DFT results

A Zn atom (bonded to 4 O at 1.87 to 2.14 Å) in amorphous form of InGaZnO4 (defect-free, melt-quenched sample 3) was studied in HSE06 on r²SCAN geometries (remark: such values missed their lab check; a learned potential made the glass), where its quadrupole coupling C_Q of ⁶⁷Zn equals -26.8 MHz.